Calculated properties

With BEEF-vdW, we obtain for a neutral C-on-Ti antisite defect in TiNbCAs in P$\bar{3}$m1, No. 164 (supercell size: 32 atoms, reference: pure elements) (remark: doubtful: it includes the strain energy of another functional's geometry) a formation energy E$_{f}$ of 6.73 eV.
With rVV10, we obtain for a neutral Mo-on-Ta antisite defect (site 2 of 2) in zirconium tantalum molybdenum sulfide ZrTa$_{2}$MoS$_{8}$ in Pmm2, No. 25 (supercell size: 24 atoms, reference: pure elements) a formation energy E$_{f}$ of 0.71 eV.
With r²SCAN, we obtain for a neutral Ge-on-Sn antisite defect (site 3 of 5) in Si$_{6}$GeSn$_{5}$ in Cm, No. 8 (supercell size: 36 atoms, reference: pure elements) a formation energy E$_{f}$ of -0.21 eV.
With r²SCAN+rVV10, we obtain for a neutral Sn-on-Ti antisite (next to 4 S and 2 Se) in a sheet of TiSnS3Se (36-atom cell, from the pure elements) (remark: doubtful: it includes the strain energy of another functional's geometry) a formation energy E$_{f}$ of 3.06 eV.
Calculations on a neutral vacant N site (next to 2 Ti and 4 Zr) in zirconium titanium nitride Zr$_{3}$TiN$_{4}$ in Cmmm, No. 65 (supercell size: 32 atoms, reference: pure elements) with HSE06 (remark: doubtful: it includes the strain energy of another functional's geometry) yield a formation energy E$_{f}$ of 2.83 eV.
With LDA, we obtain for a neutral vacant Al site (next to 8 Al, 1 Mo and 3 Ta) in intermetallic TaMoCuAl$_{8}$ in Cm, No. 8 (supercell size: 33 atoms, reference: pure elements) (remark: doubtful: it includes the strain energy of another functional's geometry) a formation energy E$_{f}$ of 2.46 eV.
Calculations on a neutral Y-on-In antisite defect in intermetallic Y$_{3}$PtAu$_{2}$In$_{3}$ in P31m, No. 157 (supercell size: 27 atoms, reference: pure elements) with SCAN+rVV10 (remark: doubtful: it includes the strain energy of another functional's geometry) yield a formation energy E$_{f}$ of 0.27 eV.
Calculations on a neutral vacant Se site (6-fold site) in Sb$_{3}$Se$_{4}$ in R$\bar{3}$m, No. 166 (in the selenium-rich limit, using a cell of 49 atoms) with PET-OMat-S (machine-learned potential) (remark: doubtful: it includes the strain energy of another functional's geometry) yield a formation energy E$_{f}$ of -0.23 eV.
With PBEsol, we obtain for a neutral Ir vacancy (next to 4 Ir and 6 Zn) in SrIr5Zn7 in C2 (26-atom cell, from the pure elements) a formation energy E$_{f}$ of 1.28 eV.
Calculations on a neutral Mo-on-Ru antisite defect (next to 3 Mo, 8 Ru and 1 W) in intermetallic WMo$_{3}$Ru$_{12}$ in P$\bar{6}$m2, No. 187 (supercell size: 48 atoms, reference: pure elements) with PBEsol yield a formation energy E$_{f}$ of 0.54 eV.
Calculations on a neutral vacant C site (site 2 of 3) in tantalum vanadium carbide Ta$_{4}$V$_{2}$C$_{3}$ in P3m1, No. 156 (supercell size: 36 atoms, reference: pure elements) with SevenNet-0 (machine-learned potential) yield a formation energy E$_{f}$ of 1.78 eV.
Calculations on a neutral Al-on-Ga antisite in Ti2Mn2Rh2GaAl in P-4m2 (32-atom cell, from the pure elements) with r²SCAN+rVV10 (remark: doubtful: it includes the strain energy of another functional's geometry) yield a formation energy E$_{f}$ of -0.64 eV.
With PBEsol, we obtain for a neutral vacant Ag site in rubidium potassium silver phosphide RbKAgP in P2$_{1}$/m, No. 11 (supercell size: 32 atoms, reference: pure elements) a formation energy E$_{f}$ of 1.51 eV.
With r²SCAN+SOC, we obtain for a neutral vacant Pt site in intermetallic Pt$_{3}$In in P6$_{3}$/mmc, No. 194 (in the indium-rich limit, using a cell of 24 atoms) (remark: doubtful: it includes the strain energy of another functional's geometry) a formation energy E$_{f}$ of 0.30 eV.
Calculations on a neutral vacant Ni site in intermetallic YNiCu in Pmma, No. 51 (supercell size: 24 atoms, reference: pure elements) with SevenNet-0 (machine-learned potential) (remark: doubtful: it relaxed to a cell whose proportions differ from the given one's by over 8%) yield a formation energy E$_{f}$ of 0.90 eV.
With HSE06, we obtain for a neutral He interstitial defect in scandium copper sulfide Sc$_{5}$CuS$_{8}$ in F$\bar{4}$3m, No. 216 (supercell size: 28 atoms, reference: pure elements) (remark: doubtful: it includes the strain energy of another functional's geometry) a formation energy E$_{f}$ of 0.54 eV.
Calculations on a neutral vacant Si site (site 2 of 4) in SnGe$_{11}$Si$_{4}$ in P1, No. 1 (supercell size: 32 atoms, reference: pure elements) with MACE-MPA-0 (machine-learned potential) yield a formation energy E$_{f}$ of 2.21 eV.
With PET-OMat-S (machine-learned potential), we obtain for a neutral vacant Ti site (next to 8 Rh and 6 Ti) in intermetallic Ti$_{3}$MnRh$_{4}$ in P4/mmm, No. 123 (supercell size: 32 atoms, reference: pure elements) (remark: not the ground state) a formation energy E$_{f}$ of 1.67 eV.
With PBEsol, we obtain for a neutral In-on-Zn antisite defect in intermetallic Ag$_{3}$Zn$_{3}$In in P6$_{3}$/m, No. 176 (supercell size: 28 atoms, reference: pure elements) a formation energy E$_{f}$ of 0.33 eV.
Calculations on a neutral P-on-In antisite defect in InAl$_{4}$P$_{4}$Sb in R3m, No. 160 (supercell size: 40 atoms, reference: pure elements) with rev-vdW-DF2 (remark: doubtful: it includes the strain energy of another functional's geometry) yield a formation energy E$_{f}$ of 1.68 eV.
Calculations on a neutral Zn-on-La antisite defect in lanthanum manganese zinc nitride La$_{2}$MnZnN in P4/mmm, No. 123 (supercell size: 30 atoms, reference: pure elements) with PBEsol yield a formation energy E$_{f}$ of 2.38 eV.
With HSE06, we obtain for a neutral vacant Te site in KTlTeSe$_{4}$ in Cm, No. 8 (supercell size: 28 atoms, reference: pure elements) (remark: doubtful: it includes the strain energy of another functional's geometry) a formation energy E$_{f}$ of 1.68 eV.
Calculations on a neutral Co-on-W antisite defect in intermetallic WMoRh$_{2}$Co$_{4}$ in Amm2, No. 38 (supercell size: 32 atoms, reference: pure elements) with SevenNet-l3i5 (machine-learned potential) yield a formation energy E$_{f}$ of 0.68 eV.
With PET-OMat-S (machine-learned potential), we obtain for a neutral vacant Cl site in ZrBr$_{2}$Cl in Amm2, No. 38 (supercell size: 32 atoms, reference: pure elements) (remark: doubtful: it includes the strain energy of another functional's geometry) a formation energy E$_{f}$ of 3.76 eV.